First-principles data

formula & system & method & remark & Si 2p3/2 binding energy (referenced to the vacuum level of the adsorbate-free surface, calibrated to one measured line) [eV] & E$_{B}$(Si 2p3/2) − E$_{B}$(substrate Si 2p3/2) [eV] \\
\hline
bare Si(100) p(2×2) surface with tilted dimers & Si atom (in C2H6ClSi; bonded to 2 C and Cl, and to Si of the surface) of reacted SiMe2Cl2 (split into C2H6ClSi (on Si) and Cl (on Si)), θ = 0.85 nm⁻² & HSE06 ΔSCF on r2SCAN+rVV10 geometries & its lab check passed, but had no case like this; other products may be lower & 105.82 & 1.53 \\